DFT results

SnMgCl$_6$ (P312)
functional: r²SCAN+D3(BJ)
volume: 22.8 Å³/atom

WSSe (P3m1), ordering with P3m1 symmetry, 13% of pairs unlike
functional: GFN1-xTB (tight binding)
remark: doubtful: it relaxed to a cell whose proportions differ from the given one's by over 8%
volume: 17.8 Å³/atom

MoNbSe$_4$ (P$\bar{3}$m1), -1% strain applied along the [11$\bar{2}$0] axis
functional: r²SCAN+D3(BJ)
mean transverse strain: 0.201 %

AlIrTiCa (P4/nmm), ε$_{biax}$ = -1.5% in the (110) plane, all other strains zero
functional: PBEsol
theoretical band gap: 0.00 eV

NdSiO (C2/m)
functional: PBEsol
remark: not the ground state
formation energy: -2.12 eV/atom

AlCo$_4$Mn$_2$Si (R$\bar{3}$m)
functional: HSE06
remark: doubtful
formation energy: -0.32 eV/atom

Zn$_4$MgS$_4$Te (Imm2)
functional: PBEsol
theoretical smallest direct gap: 1.113 eV

Mg2Zn3S2Te3 (R3m), -2% uniaxial strain along [1-100]
functional: r2SCAN
mean electron effective mass: 0.23 m_e

GaCoRuZr (F$\bar{4}$3m)
functional: HSE06
remark: doubtful
theoretical band gap: 0.41 eV

AlGaNSb (P2/m)
functional: LAK
remark: doubtful: it includes the strain energy of another functional's geometry
formation energy: -0.13 eV/atom

orthorhombic HgO, -2.4% equibiaxial strain in (010)
functional: ωB97X
theoretical smallest direct gap: 7.932 eV

Pt$_8$Rh (I4/mmm)
functional: PBEsol
lowest optical phonon at the zone centre (negative if imaginary): 105.1 cm⁻¹

C$_{16}$H$_{10}$ZnN$_4$S$_4$ (C2), -1% equibiaxial strain in (010)
functional: r²SCAN+D3(BJ)
hole mass (harmonic mean over directions): 4.069 m_e
energy relative to the unstrained cell: 0.121 meV/atom
mean in-plane stress, positive in tension: -0.176 GPa

GaIr (Pnma)
functional: MS0
theoretical band gap: 0.00 eV

Ni$_2$Pt$_5$Co$_2$Fe (P2/m)
functional: PBEsol
net magnetic moment: 0.99 μB/atom

IrPrSi (P4/nmm)
functional: r2SCAN
density of states within about 0.2 eV of the Fermi level: 0.848 states/eV per atom
spin polarisation near the Fermi level: 49.87 %
largest spin moment on one atom: 2.079 μB

Al3In3P2As3Sb (Pmm2)
functional: LDA
remark: doubtful: it includes the strain energy of another functional's geometry
formation energy: -0.29 eV/atom

C$_9$H$_{10}$As$_2$ (P2$_1$)
functional: SCAN+rVV10
theoretical band gap: 3.23 eV

SnMg$_4$Sr$_4$Sb$_3$ (Pm)
functional: r2SCAN
density: 4.308 g/cm³
mean distance to the nearest neighbour: 3.079 Å
lattice constant a: 7.905 Å
lattice constant b: 4.693 Å
lattice constant c: 9.681 Å
β of the conventional cell: 90.96 °

BaLi4P2 (R-3m)
functional: PET-OMat-S (machine-learned potential)
formation energy: -0.82 eV/atom

CoNi5 (Cmmm)
functional: PBEsol
volume: 10.4 Å³/atom

tetragonal CHN (I4mm), at 1.5 GPa
functional: HLE17
theoretical smallest direct gap: 7.257 eV

ZnCu$_2$CrN (P4/mmm)
functional: SevenNet-0 (machine-learned potential)
formation energy: -0.01 eV/atom

Al$_2$Cu$_2$NiPtTi$_2$ (P$\bar{4}$m2)
functional: SevenNet-l3i5 (machine-learned potential)
volume: 13.7 Å³/atom